Calculated properties

Q: What does r²SCAN give for TiWO5 (space group I4mm) (at 4 GPa)?
A: The ΔV/V_0 is -2.828 %.

Task: estimate the PBEsol result for Hf2CaPbO6 (space group P4/mmm) (at 1.5 GPa).
Answer: ΔV/V_0 -0.816 %

Task: estimate the PBEsol result for AuPdSn2 (space group P-31m) (at 6 GPa).
Answer: ΔV/V_0 -4.762 %

Task: estimate the PBE result for SnSi6C7 (space group R3m) (at 2 GPa).
Answer: ΔV/V_0 -1.003 %

Q: What does PBEsol give for hexagonal MoP (at 3 GPa)?
A: The ΔV/V_0 is -1.253 %.

Q: What does PBEsol give for beta-Si3N4 (at 3 GPa)?
A: The ΔV/V_0 is -1.202 %.

Task: estimate the PBE+D3(BJ) result for TaSe2 (space group P63/mmc) (at 2 GPa).
Answer: ΔV/V_0 -3.877 %

Q: What does PBEsol give for NbBGe2 (space group R3m) (at 10 GPa)?
A: The ΔV/V_0 is -6.660 %.

Q: What does PBEsol give for InScN2 (space group R-3m) (at 12 GPa)?
A: The ΔV/V_0 is -5.289 %.

Task: estimate the PBEsol result for GeSb2Se4 (space group I-4m2) (at 1.5 GPa).
Answer: ΔV/V_0 -2.433 %

Q: What does rev-vdW-DF2 give for MoWP2Br2 (space group P-6m2) (at 0.5 GPa)?
A: The ΔV/V_0 is -0.776 %.

Task: estimate the PBEsol result for Cu3PSb (space group P-6m2) (at 15 GPa).
Answer: ΔV/V_0 -12.00 %